First-principles data

compound  symmetry  method  energy of mixing from TeOSe and TeOS in the P21/m structure [meV/atom]
Te$_4$O$_4$Se$_3$S  No. 8  HSE06+D3  0.703